DFT results

At the DFT-PBEsol level, orthorhombic In1 Pt5(010) surface in #65 (11.9 Å thin film) shows a near-Fermi-level density of states (DOS, window half-width ≈ 0.2 eV) of 0.980 states/eV per atom. At the r2SCAN0 level, a neutral native sulfur interstitial (S_{i}) in trigonal In2 S1 Se1 in #156 (cell size N_atoms = 36) shows a computed largest eigenvalue gap in the neighborhood of the Fermi level of 2.150 eV and a computed electronic gap between occupied and empty levels of 2.150 eV. At the SOGGA level, tetragonal Ge1 Hf1 O8 Si1 Zr1 in #119 shows a static k value of 13. At the hybrid DFT (HSE06) level, neutral interstitial lithium (Li_{i}) in orthorhombic Ge1 Si11 in #21 (cell size N_atoms = 24) shows a computed largest eigenvalue gap in the neighborhood of the Fermi level of 1.033 eV and a computed electronic gap between occupied and empty levels of 0.000 eV. According to DFT (r2SCAN), tetragonal Ge1 Te3 in #123 has a computed Eg of 0.0 eV. According to CAM-B3LYP, germanium incorporated on the lead sublattice (Ge_{Pb}) (next to 6 S) in rhombohedral Mg1 Pb3 S2 Se2 in #160 (1 in every 12 substituted) has a computed largest eigenvalue gap in the neighborhood of the Fermi level of 3.136 eV and a computed electronic gap between occupied and empty levels of 3.136 eV. According to hybrid DFT (HSE06), gadolinium incorporated on the calcium sublattice (Gd_{Ca}) in lakargiite (CaZrO3) (1 in every 8 substituted) has a computed largest eigenvalue gap in the neighborhood of the Fermi level of 5.457 eV and a computed electronic gap between occupied and empty levels of 0.000 eV. At the SevenNet-0 (machine-learned potential) level, niobium incorporated on the tin sublattice (Nb_{Sn}) in orthorhombic As1 Be1 P1 Sn1 in #24 (1 in every 8 substituted) shows a substitutional energy of 0.4 eV. According to DFT-PBEsol, rhombohedral Cu1 F6 Ni1(11-20) surface in #148 (7.3 Å thin film) (remark: doubtful) has a total magnetic moment per atom of 0.2 μB/atom. According to HISS+SOC, the (100) surface of AlHfNbO6 in P42nm (4.7 Å film) has a computed Eg of 5.7 eV. At the hybrid DFT (HSE06) level, monoclinic Ni2 O7 V2 in #15 (remark: not the ground state) shows a hole effective mass mh* harmonically averaged over directions of 2.211 m0 and a largest atomic spin magnetic moment of 1.732 Bohr magnetons. At the r2SCAN+D3(BJ) level, Cl substituting for Br in a sheet of ZrS2Br2 (25% Cl) (remark: doubtful: the result may have an error that comes from the set-up or the analysis) shows an electron affinity (EA) of 4.6 eV. At the hybrid DFT (HSE06) level, triclinic Mo6 Nb2 Ti1(010) surface in #2 (13.3 Å thin film) shows a near-Fermi-level density of states (DOS, window half-width ≈ 0.2 eV) of 0.615 states/eV per atom. According to N12, tetragonal Rh8 Ti1(110) surface in #139 (5.7 Å thin film) has a WF of 4.5 eV. At the DFT-PBEsol level, Cu substituting for Ni in IrRhNi2Al4 in P4/mmm (1 in 8) shows a length of lattice vector a of 2.938 Å, a c of 11.67 Å, a doped-site bond distance d_avg, averaged over the 8 nearest neighbours of 2.527 Å and a volume change per atom of 0.517 %. At the MACE-MPA-0 (machine-learned potential) level, YPd3Au4 in I4/mmm shows a volume per atom of 18 Å³/atom. At the DFT (r2SCAN) level, phosphorus incorporated on the titanium sublattice (P_{Ti}) in orthorhombic Ca1 O4 Ti2 in #63 (12.5% P doping) shows a length of lattice vector a of 3.068 Å, a b-axis lattice constant of 9.845 Å, a c of 10.15 Å, a doped-site bond distance d_avg, averaged over the 6 nearest neighbours of 2.140 Å and a volume change per atom of 2.504 %. According to HSEsol, monoclinic Al1 As6 Ga3 In2 in #3 has a computed largest eigenvalue gap in the neighborhood of the Fermi level of 1.002 eV and a computed electronic gap between occupied and empty levels of 1.002 eV. According to vdW-DF-C09, Nb3SeS in Cmcm has a near-Fermi-level density of states (DOS, window half-width ≈ 0.4 eV) of 0.534 states/eV per atom. At the optB86b-vdW level, rhombohedral Mo4 Ti1(0001) surface in #166 (13.6 Å thin film) shows a computed Eg of 0.0 eV. According to DFT-PBEsol, a (010) film of Ti5TaCo6 (about 12 Å thick ({110} on the underlying cubic axes)) has a length of lattice vector a of 4.182 Å, a b-axis lattice constant of 5.919 Å, an average nearest-neighbour interatomic distance of 2.491 Å and a z_max − z_min of the atomic positions of 10.61 Å. At the DFT-PBEsol level, Sb substituting for Fe (next to 8 Fe) in Fe3Ge in Fm-3m (1 in 24) shows a substitutional energy of 2.0 eV. According to DFT (r2SCAN), gold incorporated on the copper sublattice (Au_{Cu}) in monoclinic Cu2 Sn1 Te3 in #8 (1 in every 10 substituted) has a substitutional energy of 0.3 eV. According to DFT (LDA), monoclinic Al2 Ga2 N1 P3(010) surface in #8 (9.1 Å thin film) (remark: doubtful: it includes the strain energy of another functional's geometry) has a surface energy σ of 0.9 J/m^2. At the DFT-PBEsol level, scandium incorporated on the indium sublattice (Sc_{In}) (site 1 of 2) in orthorhombic Al1 In1 N2 in #25 (1 in every 12 substituted) shows a computed largest eigenvalue gap in the neighborhood of the Fermi level of 1.056 eV and a computed electronic gap between occupied and empty levels of 1.056 eV. In experiments on Al0.5In0.5N (alloy, wurtzite, P63mc), the optical gap is 2.56 eV (film, sputtered on sapphire, degenerate n-type 10^20-10^21 cm-3, Burstein-Moss shifted). According to SevenNet-0 (machine-learned potential), magnesium incorporated on the indium sublattice (Mg_{In}) in rhombohedral Al4 As1 In1 Sb4 in #160 (1 in every 4 substituted) has a substitutional energy of -0.5 eV. At the HSE06+D3 level, Ca4S3OCl4 in C2 (remark: doubtful: the cell and its end members may not have kept one structure) shows a ΔH_mix relative to CaOCl (C2/m) and CaSCl (C2/m) of -4.593 meV per atom. According to DFT (LDA), orthorhombic Cd3 Mg2 Te5(100) surface in #44 (9.2 Å thin film) has a valence band maximum below the vacuum level of 5.7 eV. According to DFT-PBEsol, neutral interstitial boron (B_{i}) in orthorhombic As3 S1 Sn4 in #65 (cell size N_atoms = 32) has a near-Fermi-level density of states (DOS, window half-width ≈ 0.4 eV) of 0.383 states/eV per atom. According to GW (G0W0@r2SCAN), In substituting for V in Y2VO5 in C2/c (1 in 4) has a computed electronic gap between occupied and empty levels of 2.327 eV. According to r2SCAN+SOC, cubic K2 P1 Rb1(110) surface in #225 (14.0 Å thin film) has a computed Eg of 0.6 eV. At the r2SCAN+SOC level, neutral antisite silicon on the tin sublattice (Si_{Sn}) in monoclinic C3 Ge1 Si3 Sn1 in #5 (cell size N_atoms = 32) shows a computed largest eigenvalue gap in the neighborhood of the Fermi level of 0.535 eV and a computed electronic gap between occupied and empty levels of 0.535 eV.